First-principles data

| formula | case | method | remark | result |
|---|---|---|---|---|
| low-density a-InGaZnO4 model with ρ = 5.53 g·cm⁻³ | O atom (bonded to 1 In and 2 Ga at 1.84 to 2.18 Å) (the lower in coupling of 2 such), non-defective cell, melt-quench realization 4 | LAK on r2SCAN geometries | such values missed their lab check; a learned potential made the glass | ¹⁷O quadrupole coupling C_Q (eQV_zz/h) 4.93 MHz |
| a-In–Ga–Zn–O with cation ratio In:Ga:Zn = 2:1:1 | O atom (bonded to 2 In, 1 Ga and 1 Zn; 3.72 Å from the defect) at an O vacancy (charge +2; the missing O was bonded to 3 In and 1 Zn; nearest metals In at 2.2 Å, In at 2.2 Å, In at 2.4 Å, Zn at 2.9 Å and In at 3.6 Å) | DFT-r2SCAN | such values missed their lab check; a learned potential made the glass; includes a lasting rearrangement of the glass | ¹⁷O quadrupole coupling C_Q (eQV_zz/h) 1.15 MHz; electric field gradient asymmetry parameter 0.37 |
| amorphous In-Ga-O with In:Ga = 1:2 | O atom (bonded to 3 Ga; 3.86 Å from the defect) (the lower in coupling of 2 such) at interstitial H (charge -1; as H on metal; nearest metals Ga at 1.5 Å, In at 3.0 Å, In at 3.0 Å, Ga at 3.1 Å and Ga at 3.2 Å) | LAK on r2SCAN geometries | such values missed their lab check; a learned potential made the glass; usually not the lowest form at this charge | ¹⁷O quadrupole coupling C_Q (eQV_zz/h) 3.39 MHz |
| a-In–Ga–Zn–O with cation ratio In:Ga:Zn = 1:3:2 | O atom (bonded to 1 Ga and 3 Zn; 3.93 Å from the defect) at interstitial H (charge -1; as H on metal; nearest metals Ga at 1.5 Å, Zn at 2.6 Å, Ga at 3.0 Å, Ga at 3.0 Å and Ga at 3.1 Å) | HSE06 on r2SCAN geometries | such values missed their lab check; a learned potential made the glass; usually not the lowest form at this charge | ¹⁷O quadrupole coupling C_Q (eQV_zz/h) 2.68 MHz |
| non-crystalline In2O3 | O atom (bonded to 4 In at 2.14 to 2.23 Å) (the higher in coupling of 2 such), non-defective cell, melt-quench realization 3 | LAK on r2SCAN geometries | such values missed their lab check; a learned potential made the glass; the sign means little, as η is near 1 | ¹⁷O quadrupole coupling C_Q (eQV_zz/h) 1.54 MHz |
| a-In–Ga–Zn–O with cation ratio In:Ga:Zn = 1:3:6 | O atom (neighbours Ga at 1.90 Å (which has 3 O), Ga at 1.90 Å (4 O), Zn at 2.01 Å (4 O); 2.37 Å from the defect) at an O vacancy (charge 0; the missing O was bonded to 1 Ga and 3 Zn; nearest metals Zn at 2.1 Å, Zn at 2.1 Å, Zn at 2.5 Å, Ga at 2.6 Å and Ga at 3.1 Å) | DFT-r2SCAN | such values missed their lab check; a learned potential made the glass | ¹⁷O quadrupole coupling C_Q (eQV_zz/h) 5.12 MHz; electric field gradient asymmetry parameter 0.46 |
| amorphous In-Ga-O with In:Ga = 3:1 | O atom (bonded to 3 In and 1 Ga; 2.90 Å from the defect) at an O vacancy holding one H (charge +1; as H on metal; the missing O was bonded to 3 In and 1 Ga; nearest metals In at 2.1 Å, In at 2.4 Å, In at 2.5 Å, Ga at 3.2 Å and Ga at 3.4 Å) | LAK on r2SCAN geometries | such values missed their lab check; a learned potential made the glass; includes a lasting rearrangement of the glass | ¹⁷O quadrupole coupling C_Q (eQV_zz/h) -2.95 MHz |
| a-In–Ga–Zn–O with cation ratio In:Ga:Zn = 10:1:1 | O atom (bonded to 3 In; to 4 In without the defect; 3.80 Å from the defect) at an O vacancy (charge +2; the missing O was bonded to 3 In; nearest metals In at 2.3 Å, In at 2.3 Å, In at 2.5 Å, In at 3.1 Å and In at 3.2 Å) | LAK on r2SCAN geometries | such values missed their lab check; a learned potential made the glass; the sign means little, as η is near 1 | ¹⁷O quadrupole coupling C_Q (eQV_zz/h) -3.89 MHz |
| amorphous Ga2O3 | O atom (bonded to 3 Ga at 1.81 to 1.92 Å), defect-free, quenched sample 3 | DFT-r2SCAN | such values missed their lab check; a learned potential made the glass | ¹⁷O quadrupole coupling C_Q (eQV_zz/h) 4.37 MHz; electric field gradient asymmetry parameter 0.23 |
| a-In–Ga–Zn–O with cation ratio In:Ga:Zn = 4:2:3 | O atom (bonded to 3 In and 1 Zn; to 2 In and 1 Zn without the defect; 3.58 Å from the defect) at an O vacancy (charge 0; the missing O was bonded to 3 In and 1 Zn; nearest metals Zn at 1.8 Å, In at 2.1 Å, In at 2.6 Å, In at 2.7 Å and Ga at 3.1 Å) | DFT-r2SCAN | such values missed their lab check; a learned potential made the glass | ¹⁷O quadrupole coupling C_Q (eQV_zz/h) -2.12 MHz; electric field gradient asymmetry parameter 0.15 |
| amorphous Ga-Zn oxide (Ga:Zn = 1:2) | O atom (bonded to 4 Zn; 3.08 Å from the defect) at an O vacancy holding one H (charge +1; as H on metal; the missing O was bonded to 4 Zn; nearest metals Zn at 1.8 Å, Zn at 2.0 Å, Zn at 2.5 Å, Zn at 3.0 Å and Ga at 3.0 Å) | HSE06 on r2SCAN geometries | such values missed their lab check; a learned potential made the glass | ¹⁷O quadrupole coupling C_Q (eQV_zz/h) -2.30 MHz |
| a-In–Ga–Zn–O with cation ratio In:Ga:Zn = 2:1:2 | O atom (bonded to 2 In and 1 Ga; 2.68 Å from the defect) at an O vacancy holding one H (charge -1; as H on metal; the missing O was bonded to 3 In and 1 Ga; nearest metals Ga at 1.6 Å, In at 2.2 Å, In at 2.4 Å, In at 2.5 Å and Ga at 3.4 Å) | HSE06 on r2SCAN geometries | such values missed their lab check; a learned potential made the glass; the structure isn't a minimum in HSE06; it may ionize in a larger cell; metals trap two of the electrons, and in HSE06 such forms are almost never as stable as charge +1 | ¹⁷O quadrupole coupling C_Q (eQV_zz/h) 5.61 MHz |